Calculated properties

ordered In0.5Ga0.5N in Pmn21 (-2% [010] uniaxial strain) was studied in DFT (PBE), where its d_max from Ga to its first coordination shell equals 2.027 Å and its average Poisson strain equals 0.606 %. MoSSe in P-3m1 ((0001) plane strained biaxially by -4.5%, remaining dimensions unchanged) was studied in GLLB-SC, where its theoretical direct gap E_g,dir equals 1.799 eV.